{"formula": "rock-salt magnesia", "case": "V_Mg defect, defect charge of -2", "xc": "r2SCAN", "remark": "such values missed their lab check, which had only other elements; the frozen core may make Mg's shifts 10 to 20% too large", "initial-state Mg 2p binding-energy shift from the perfect crystal (mean over 10 atoms 2.9 Å from the defect's centre) [eV]": -0.83, "initial-state Mg 2p binding-energy shift from the perfect crystal (mean over 2 atoms 4.2 Å from the defect's centre) [eV]": -0.93}